freestanding HfO2 membrane with (010) faces and 6 cation layers, derived from the monoclinic P21/c polymorph, biaxial strain ε = -1.5%, bare surfaces
functional: r2SCAN+rVV10
remark: not checked against measurements; the k-mesh can miss a band edge
electron affinity (from the bulk band edge, mean of both faces): 3.73 eV

freestanding ZrO2 membrane with (100) faces and 6 cation layers, derived from the monoclinic P21/c polymorph, adsorbate density 3 H2O/28 Å² on each face
functional: one-shot HSE06 on r2SCAN+rVV10 orbitals and geometries
remark: not checked against measurements; some molecules are loosely bound and turn easily; sensitive to the arrangement of H; the k-mesh can miss a band edge
electron affinity (from the bulk band edge, mean of both faces): 1.96 eV